* tetragonal MgZn3Te4 (I-42m, tetragonal), (102) facet: DFT-r2SCAN surface energy per unit area 0.33 J m⁻²
* monoclinic LaCu2O4 (C2/c, monoclinic), (111) facet: r²SCAN+U+rVV10 surface energy per unit area 1.32 J m⁻²
* hexagonal Zr2MoC3 (P63/mmc, hexagonal), (20-21) facet: DFT-r2SCAN (remark: perhaps lowered by a distortion) surface energy per unit area 2.76 J m⁻²
* tetragonal EuGa14SiAs16 (I-42m, tetragonal), (211) facet: DFT-r2SCAN surface energy per unit area 0.74 J m⁻²
* orthorhombic FeCo2Si3 (P212121, orthorhombic), (010) facet: DFT-r2SCAN surface energy per unit area 2.04 J m⁻²
* monoclinic Na3Ta8N12 (C2/m, monoclinic), (001) facet: DFT-r2SCAN surface energy per unit area 0.99 J m⁻²
* orthorhombic Ti3CuAu2 (Pmma, orthorhombic), (010) facet: DFT-PBEsol surface energy per unit area 1.97 J m⁻²
* monoclinic MgGa2Te4 (Pc, monoclinic), (101) facet: DFT-r2SCAN surface energy per unit area 0.38 J m⁻²